First-principles data

| compound | symmetry | case | theory | calculated VBM–CBM gap [eV] | measured |
|---|---|---|---|---|---|
| AlB2-type HfB2 | P6/mmm | +1% uniaxial strain along [1-100] | SOGGA | 0.0 | unstrained HfB2 (P6/mmm): band gap = 0 eV (a metal, no gap) |
| VMo3 | Fm-3m | on the lattice of VCr3 | WC | 0.0 | - |
| Ba<sub>4</sub>Co<sub>2</sub>Ag<sub>2</sub>CN | I4/mmm | - | HISS | 0.0 | - |
| BF<sub>2</sub> | P2<sub>1</sub>/c | - | optB86b-vdW | 4.9 | - |